{"formula": "Ni2Pd", "sg": "#71", "xc": "PBEsol", "N(E) within ~0.2 eV of EF [states/eV per atom]": 1.626, "Fermi-surface average of vF [10⁵ m/s]": 2.471, "spin polarization near the Fermi level [%]": -80.62, "largest on-site spin moment [Bohr magnetons]": 0.705}